Simulation summary

1. beta-Ga2O3 (space group C2/m), Ca on Ga's site next to a vacancy of O, charge +2, spin 1/2, on the Ga site with 4 O at a mean 1.84 Å and the O site with 3 Ga at a mean 1.91 Å, about C1 symmetry, nucleus: Ca with 5 O at 2.10 to 2.71 Å, part of the defect, 2.34 Å from the atom with the most spin: DD-PBE0 on HSE06 geometries (remark: the isotropic part lacks core polarization) a_iso for calcium-43 3.12 MHz, anisotropic ⁴³Ca hyperfine constant b (A∥ = a + 2b) -0.15 MHz